Computed values

Bi3PS2 (Immm) by DFT (LDA) => volume 24.2 Å³ per atom
HgAg2GeTe4 (I-42m) by DFT-HSE06 (remark: doubtful: it includes the strain energy of another functional's geometry) => formation energy -0.19 eV per atom
PbCaO2S (P4mm) by DFT-HSE06 (remark: doubtful) => calculated band gap 0.37 eV
Zn4HgS3Te2 (Imm2) by DFT-HSE06 => volume 24.5 Å³ per atom
InAlO3 (R-3) by SCAN => hole mass (harmonic mean over directions) 2.197 m_e
In2Ga2NSb3 (P3m1) by LAK (remark: doubtful: it includes the strain energy of another functional's geometry) => formation energy -0.01 eV per atom
CaSnTe2 (P4/mmm) by r2SCAN0 => calculated smallest direct gap 1.281 eV
AgSn2Te3 (Immm), +3% uniaxial strain along [010] by DFT-HSE06 => calculated band gap 0.00 eV